{"formula": "amorphous In2O3 (a-In2O3)", "case": "O atom (bonded to 4 In at 2.10 to 2.49 Å) (the lower in coupling of 2 such), pristine structure from quench run 6", "xc": "HSE06 on r2SCAN geometries", "remark": "such values missed their lab check; a learned potential made the glass", "¹⁷O quadrupolar coupling constant C_Q [MHz]": 2.54}
{"formula": "In-Ga-Zn oxide (amorphous, 1:4:1 metal atomic ratio)", "case": "O atom (bonded to 1 In and 2 Ga; 3.66 Å from the defect) at interstitial H (charge -1; as H on metal; nearest metals Ga at 1.6 Å, Ga at 1.8 Å, Zn at 2.8 Å, Ga at 3.1 Å and In at 3.2 Å)", "xc": "LAK on r2SCAN geometries", "remark": "such values missed their lab check; a learned potential made the glass; usually not the lowest form at this charge", "¹⁷O quadrupolar coupling constant C_Q [MHz]": 5.13}